Simulation summary

* SrNiSi₂ (R3m): PET-OMat-S (machine-learned potential) lowest q = 0 optical phonon frequency ν_opt (minus sign if imaginary) 113.7 cm^-1
* Pt₃Sb₂ (Ibam): GGA-PBEsol atomic volume 18.9 Å³ per atom
* CdAl₄Sb₄S (R3m): r²SCAN calculated bandgap energy 1.00 eV
* Hf₃Zr₃C₂N₄ (P3m1), neutral Zr vacancy defect (VZr) (site 3 of 3), 36-atom cell: r²SCAN+SOC average DOS within approximately ±0.4 eV of the Fermi level 0.225 states/eV per atom
* Ca₂RhPd (Fm3̄m): BLYP average DOS within approximately ±0.4 eV of the Fermi level 0.421 states/eV per atom
* La₆YAl (P4/mmm), neutral Al vacancy defect (VAl), 32-atom cell: vdW-DF2 average DOS within approximately ±0.4 eV of the Fermi level 1.566 states/eV per atom
* K₂Se₅ (potassium pentaselenide) (C2/m), (010) surface, 12.4 Å film: TM E_vac − E_CBM 3.39 eV
* Mn₂AuC (P6₃/mmc), neutral N interstitial defect (Nᵢ), 32-atom cell, from the pure elements: GGA-PBEsol energy of formation 1.36 eV
* K₈Na₄P₂BiSb (Imm2): LDA (remark: doubtful: it includes the strain energy of another functional's geometry) enthalpy of formation -0.43 eV/atom
* Ba₃SiO₅ (tribarium silicate) (P4̄3m), Al-on-Si substitution (AlSi), 1 in 4: GGA-PBEsol total magnetic moment per cell 1 Bohr magnetons, maximum spin magnetic moment on a single atom 0.222 Bohr magnetons
* In₂Al₃Ga₃P₆Sb₂ (Cm): PET-OMAD-S (machine-learned potential) atomic volume 23.5 Å³ per atom
* Zr₂N₂Se (101̄1) surface (P6₃/mmc), 6.1 Å film: HISS calculated smallest direct gap 2.085 eV
* Hf₂PtS₃Se₃ (Cm), 2D sheet, 1 layer: HSE06+D3 ionization energy 6.19 eV
* CoS₂Cl₂ (C2/m): r²SCAN+rVV10 atomic volume 20.3 Å³ per atom
* RbZnInAs₂ (100) surface (C2/m), 13.5 Å film: HSE06 γ_surf 0.37 J/m2
* UPd₂S₄ (C2/c): HSE12s calculated HOMO-LUMO energy gap ΔE_HL 1.618 eV, maximum spin magnetic moment on a single atom 1.895 Bohr magnetons
* Ca₂Pd₆Si (0001) surface (R3̄m), 15.1 Å film: r²SCAN average DOS within approximately ±0.2 eV of the Fermi level 0.311 states/eV per atom
* stannite Cu₂HgSnSe₄ (I4̄2m): M06-HF calculated largest gap near E_F 5.529 eV, calculated HOMO-LUMO energy gap ΔE_HL 5.529 eV; vs experimental value: band gap 0.17 eV (stannite, 300 K, direct)
* Cu₃TaS₃Te (R3m), neutral Ta self-interstitial (Taᵢ), 32-atom cell: r²SCAN maximum atomic displacement in the host lattice 0.617 Å
* CdZnO₂ (010) surface (Cmc2₁), 19.0 Å film: r²SCAN E_vac − E_CBM 5.31 eV
* Ti4RuAlN2 (P-6m2): GGA-PBEsol bulk modulus B_0 199 GPa
* Rb₂KAs (P6₃/mmc), neutral As vacancy defect (VAs), 32-atom cell: HSE06 calculated largest gap near E_F 0.419 eV, calculated HOMO-LUMO energy gap ΔE_HL 0.000 eV
* Ti3V2C5 (C2/m): r²SCAN mean nearest-neighbour (NN) distance of vanadium for a coordination number of 6 2.114 Å
* SrCoNiP₂ (100) surface (I4̄m2), 5.7 Å film: GGA-PBEsol average nearest-neighbor distance 2.349 Å, z_max − z_min of the slab's atomic positions 4.443 Å, separation of the closest pair of atoms 2.097 Å